First-principles data

Calculations on a surface W atom (bonded to 10 W, and to 2 O of the adsorbate; 0.1 Å above the adsorbate-free surface's top heavy atom) beside reacted O2 (split into 2 × O (on W)) on clean W(110) (surface coverage 0.88 nm⁻²) with r2SCAN ΔSCF on r2SCAN+rVV10 geometries (remark: its lab check passed, but had no case like this; other products may be lower) yield a W 4f7/2 core-electron binding energy (CEBE) from EF on a scale anchored to one measured line of 31.64 eV, a W 4f7/2 core-level shift with respect to the substrate line of 0.25 eV, an initial-state contribution to the W 4f7/2 core-level shift relative to the substrate peak of 0.38 eV and a W 4f7/2 XPS shift due to final-state effects, measured from the substrate's own peak of -0.13 eV.